DFT results

diamond cubic Si (Fd-3m), interstitial Mn, charge +1, spin 2, about C3v symmetry, nucleus: Si with 4 Si at 2.35 to 2.43 Å and 1 Mn at 2.78 Å, 2.78 Å from the atom with the most spin, mean of 3 alike
functional: r²SCAN on HSE06 geometries
net spin on the atom (in its Voronoi cell): -0.007 electrons

beta-Si3N4 (P63/m), N on Si's site, charge 0, spin 1/2, about C1 symmetry, nucleus: Si with 4 N at 1.71 to 1.83 Å, 3.0 Å from the atom with the most spin
functional: r²SCAN on HSE06 geometries
net spin on the atom (in its Voronoi cell): 0.008 electrons

quartz (SiO₂) (P3₂21), F substituting for O paired with P substituting for Si, charge -1, spin 1/2, about C1 symmetry, nucleus: F with 1 Si at 1.69 Å, part of the defect, 2.64 Å from the atom with the most spin
functional: PBEsol on HSE06 geometries
remark: this charge is never the stable one
net spin on the atom (in its Voronoi cell): 0.044 electrons

4H-SiC (P6₃mc), N interstitial, 4H polytype, charge +2, spin 1/2, about Cs symmetry, nucleus: Si with 4 C at 1.84 to 1.90 Å, 2.67 Å from the atom with the most spin
functional: r²SCAN on HSE06 geometries
net spin on the atom (in its Voronoi cell): 0.055 electrons